Within harmonic transition-state theory on optB88-vdW//rev-vdW-DF2, the SiHCl3* → SiCl3* + H* step on Co/Si-terminated CoSi(100) carrying 2.6 preadsorbed acetylacetonate (acac) ligands per nm² (1.56 nm² cell, acac: acetylacetonate) (remark: the same calculation in rev-vdW-DF2 missed its lab check on clean surfaces' barriers; a lower path may have been missed; DFT didn't follow the whole path; may be too fast, as any rise to the separated fragments isn't counted) is found to have a decadic logarithm of the forward rate coefficient in s⁻¹ at 200 °C of 1.9, a decadic logarithm of the forward rate coefficient in s⁻¹ at 300 °C of 3.5, a decadic logarithm of the forward rate coefficient in s⁻¹ at 400 °C of 4.7 and a log10(reaction probability per collision from the gas) at 300 °C, site blocking by the layer ignored of -6.8.
the second TS of Si-C bond breaking in the low-k organosilicate model cluster Si(OH)3-CH3 by HF2⁻ in aqueous solution (6 further explicit waters, etchant at 1 mol/L, associative path; at this point: Si-C breaks and H transfer) was studied in ωB97M-V/SMD//B3LYP-D4, where its Si–C(leaving group) Wiberg bond index equals 0.40, its intrinsic atomic orbital (IAO) charge on the Si center equals 1.86 e and its IAO charge on the leaving C equals -0.94 e.
Within HSE06 on r²SCAN geometries, an O atom (bonded to 1 In, 1 Ga and 2 Zn; 2.78 Å from the defect) at interstitial H (charge -1; as H on metal; nearest metals In at 1.8 Å, In at 2.3 Å, Ga at 2.4 Å, Ga at 2.7 Å and Ga at 3.1 Å) in amorphous In-Ga-Zn oxide (In:Ga:Zn = 1:3:2) (remark: such values missed their lab check; a learned potential made the glass; usually not the lowest form at this charge; includes a lasting rearrangement of the glass; the sign means little, as η is near 1) is found to have an electric quadrupole coupling constant C_Q of the O-17 nucleus of 3.66 MHz.
the aqueous conversion of [Sn(SO4)(OH)(H2O)2]⁻ (distorted seesaw, singlet, ligand bound by 1 sulfuryl O) to [Sn(SO4)(OH)]⁻ (trigonal pyramidal, singlet, ligand bound by 2 sulfuryl O) (balanced by liquid water; ligand, in any protonation state: sulfate) was studied in PBE0-D3(BJ)/SMD//B3LYP-D4 with no outer waters (remark: not checked against measurements), where its ΔG°(25 °C) equals -10.9 kJ/mol.
The reaction 1/2 F2(g) → F(surface) on initially unpassivated HfN(100) with fluorine adsorbed to an areal density of 19.6 atoms/nm² (periodic surface cell, 0.81 nm² in area) was studied in RPBE//r²SCAN+rVV10 (remark: not checked against measurements; a rebuilt layer, which a real surface needn't reach; the slab may be too thin), where its mean energy of reaction for building up this coverage from zero equals -4.41 eV and its average reaction energy from 14.7 per nm² to this coverage equals -4.45 eV.
The reaction Pb* + F* + SiCl4(g) → PbCl* + SiFCl3(g) at a top Pb atom (originally bonded to 7 F) on β-PbF2 (111) facet (periodic surface cell, 1.35 nm² in area) was studied in rev-vdW-DF2//r²SCAN+rVV10 (remark: not checked against measurements; may include a rearrangement of the surface), where its reaction energy of the ligand's uptake equals -0.38 eV.
Within PBEsol on rescaled r²SCAN geometries, Br trapped at a vacancy of Al in Ru2Al3 in I4/mmm (the lowest of the inequivalent Al sites) (remark: not checked against measurements; the small cell strains the interstitial, raising its energy) is found to have a log₁₀ c_v for 50% Br trapping at 100 °C (c_v in vacancies per host atom) of -83.4, a log₁₀ c_v for 50% Br trapping at 400 °C (c_v in vacancies per host atom) of -46.5 and a log₁₀ c_v for 50% Br trapping at 800 °C (c_v in vacancies per host atom) of -29.4.
Within r²SCAN+rVV10, the band of the skeletal bend at C bonded to Mo and O (mixed with the skeletal bend at Mo bonded to three Al and five C; the 4th highest in wavenumber of 4 such; one mode per cell) at the reacting site after the step Mo(CO)6 → Mo(CO)5* + CO* on clean Al(111) (computational cell 1.1 nm² in area) (remark: not checked against measurements; the product may have lower forms) is found to have an out-of-plane IR intensity per cell of 0.0 km/mol.
a ligand-transfer intermediate in the gas-phase reaction MoH(O)2Cl + BH3 → MoH2(O)2 + BH2Cl (singlet, whose only reacting bonds are the old Mo-Cl and the new Mo-H, off the path) was studied in PW6B95-D3(BJ)//ωB97X-D3(BJ) (remark: not checked against measurements), where its enthalpy relative to the separated reactants at 298 K equals -154.4 kJ/mol.
A Se-for-O substitution (SeO) in baddeleyite (O2Zr) (charge -1, spin 1/2, on the O site with 3 Zr at a mean 2.09 Å, about C1 symmetry, nucleus: Zr with 7 O at 2.04 to 2.34 Å and 1 Se at 3.42 Å, 4.03 Å from the atom with the most spin) was studied in DFT-HSE06 (remark: hardly checked against measurements for such a metal; much of the isotropic part may be the PAW potential's error; the isotropic part is numerically unsure by about 3 MHz; the orbital term is left out, and may be large; the isotropic part lacks core polarization), where its a_iso(⁹¹Zr) equals 3.21 MHz.
Si in solid solution in CHf in Fm-3m (element-rich limits at μ_i = μ_i(pure element) or where a vacancy formation energy reaches zero, other compounds neglected) was studied in RPBE on r²SCAN geometries (remark: the same calculation in r2SCAN missed its lab check; this route is in doubt), where its activation energy for Hf-vacancy-mediated diffusion at equilibrium under Hf-rich conditions, referenced to the most stable site equals 12.14 eV and its equilibrium activation energy Q for diffusion via Hf vacancies in the C-rich limit, measured from its lowest-energy site equals 8.78 eV.
isolated Zr atom on defective free-standing ML 1T-PtS2 (one V_S, upper S sublayer) was studied in r²SCAN+rVV10 (remark: this method missed its lab check), where its relative energy of the permeation transition state (reference: isolated atom) equals -4.36 eV, its energy at the through-sheet saddle point with respect to bulk zirconium equals 1.60 eV and its transition-state energy for passing through the sheet, relative to an adatom on the pristine sheet equals 1.11 eV.
Within DLPNO-CCSD(T)/CBS//B3LYP-D4 plus ωB97M-V/SMD solvation, the aqueous Si(OH)2F-OSi(OH)3 + F⁻ reaction (Si–O cleavage, SiO2 cluster model) (2 extra explicit H2O, [etchant] = 1 M, associative pathway) (remark: this method missed its lab check; the change with temperature is unreliable) is found to have a lg(k/s⁻¹) per bond from Eyring theory at 80 °C and c(etchant) = 1 mol/L of 3.8.
A surface Hf atom (bonded to 4 O and 2 F, and to O of the adsorbate; 1.1 Å below the adsorbate-free surface's top heavy atom) beside intact adsorbed CO2 on fluorinated (001)-oriented m-HfO2 slab with 7.6 bridge-bonded F atoms per nm² (adsorbate coverage of 0.95 per nm²) was studied in PBEsol ΔSCF on r²SCAN+rVV10 geometries (remark: its lab check passed, but had no case like this; one of several forms of this termination; the surface is metastable, as it has a lower form; its calibration, in a metal, may not carry over; less sure for a transition metal in a compound), where its Hf 4f7/2 binding energy (referenced to the vacuum level of the adsorbate-free surface, calibrated to one measured line) equals 22.39 eV.
Within r²SCAN+rVV10, the etch step (*Ge)(*GeH)GeCl2 + HCl(g) → (*GeH)GeCl3 + *GeH (HCl breaking the Ge-Ge back bond; once the site has reacted with 1 HCl) on Ge(110) with a monolayer of H (one on each outermost Ge atom) (simulation box with 1.36 nm² in-plane area) (remark: the group breaks off before the etchant binds; so low a frequency is only rough) is found to have a ν_imag(TS) (lower bound) of 75 cm^-1.
The reaction GaCl3(CH3CN)2* + 3 H* (on O) → Ga vacancy holding 3 H + GaCl3(CH3CN)2(g) at a top Ga atom (originally bonded to 3 O) on bare β-Ga2O3(010) (1.37 nm² cell) was studied in r²SCAN+rVV10 (remark: not checked against measurements; a state may be metastable; the surface is metastable, as it has a lower form), where its E_des(etch product) equals 3.52 eV.
A defect pair of a Zn-for-In substitution and a N-for-O substitution (ZnIn–NO) in cubic In2O3 (charge +2, spin 1, on the In site with 6 O at a mean 2.19 Å, about C1 symmetry, nucleus: O with 4 In at 2.15 to 2.24 Å, 2.98 Å from the atom with the most spin) was studied in DFT-HSE06, where its ¹⁷O isotropic hyperfine coupling constant equals -3.75 MHz, its anisotropic part b of the ¹⁷O hyperfine interaction (A∥ = a_iso + 2b) equals -1.73 MHz, its ¹⁷O quadrupole coupling constant equals -1.22 MHz, its asymmetry parameter η equals 0.15, its atomic spin population (Voronoi partitioning) equals 0.024 electrons and its s-orbital spin population in the atom's PAW sphere equals 0.001 electrons.
An H atom (of a hydroxyl; nearest O at 1.009 and 1.62 Å; its O has Zn at 1.96 Å (which has 4 O), In at 2.21 Å (6 O), In at 2.39 Å (6 O)) at interstitial H (charge +1; as a hydroxyl; nearest metals Zn at 2.4 Å, In at 2.6 Å, In at 2.7 Å, In at 2.8 Å and Zn at 2.8 Å) in non-crystalline In-Zn oxide of metal composition In:Zn = 5:1 was studied in LAK on r²SCAN geometries (remark: such values missed their lab check, which had only other elements; a learned potential made the glass), where its NQCC C_Q for ²H equals 0.168 MHz and its electric field gradient asymmetry parameter equals 0.02.
Within RPBE//rev-vdW-DF2, ZrBr/ZrSi2(021) (c < a < b setting, Si-terminated) (remark: the same calculation in rev-vdW-DF2 missed its lab check) is found to have a ΔE_f (vs. Zr(s), HBr(g), H2(g)) of -2.59 eV.
Within DFT-r2SCAN, antisite As on the Ga sublattice (AsGa) in CuAu-I ordered As2GaIn (N↑ − N↓ equivalent to 0 μB at q = +2 and 1 μB at q = +1) is found to have a ΔQ (+2/+1) of 2.07 amu^½ Å and a largest atom displacement on changing charge state, +2/+1 of 0.10 Å.
Within DFT-r2SCAN, one Ar atom captured by the Ni monovacancy in Al3Ni2 in P-3m1 (Ar coordinated by 6 Al and 1 Ni, host Al displaced from the lattice sites) is found to have a minimum Ar-Al distance of 2.45 Å, a minimum Ar-Ni distance of 2.90 Å, an Ar–vacancy distance (vacancy on the nearest ideal Al site) of 1.19 Å and a shortest Ar–V_Ni distance of 1.4 Å.
The 16 O atoms (those within 4 Å of the defect) at an O vacancy holding one H (charge -1; as H on metal; the missing O was bonded to 1 In, 1 Ga and 1 Zn; nearest metals Zn at 1.7 Å, In at 1.9 Å, Ga at 2.3 Å, Ga at 2.6 Å and Ga at 3.1 Å) in amorphous InGaZnO4 was studied in DFT-r2SCAN (remark: not checked against measurements; a learned potential made the glass; it may ionize in a larger cell; metals trap two of the electrons, and in HSE06 such forms are almost never as stable as charge +1; without the cell's charged background, about 0.2 eV higher per unit of positive charge), where its mean O 1s ΔBE (initial state, same atoms, defective minus defect-free) equals -0.01 eV.
Within r²SCAN+rVV10, a surface W atom (bonded to 10 W, and to In of the adsorbate; level with the adsorbate-free surface's top heavy atom; one of 3 alike) beside the adsorbed product of the step InMe3 → InMe2* + Me* on clean W(110) (adsorbate coverage of 0.88 per nm²) (remark: the product may have lower forms) is found to have a smallest bonded W–W distance of 2.70 Å, a length of the longest tungsten–tungsten bond of 3.21 Å and a bond length between surface W and adsorbate In of 2.87 Å.
Within transition-state theory with Eckart tunneling on PW6B95-D3(BJ)//ωB97X-D3(BJ), the gas-phase oxidative addition Rh(hfac)(CO)2 + N2H4 → Rh(hfac)(NH2)2(CO)2 (hfac: hexafluoroacetylacetonate) (remark: the same calculation in ωB97M-V missed its lab check on rates; spin-contaminated; may be far slower at low pressure) is found to have a log₁₀ of the rate coefficient in cm³ molecule⁻¹ s⁻¹ at 100 °C in the high-pressure limit of -40.8, a log₁₀ of the rate coefficient in cm³ molecule⁻¹ s⁻¹ at 200 °C in the high-pressure limit of -35.2, a log₁₀ of the rate coefficient in cm³ molecule⁻¹ s⁻¹ at 300 °C in the high-pressure limit of -31.4 and a log₁₀ of the rate coefficient in cm³ molecule⁻¹ s⁻¹ at 400 °C in the high-pressure limit of -28.8.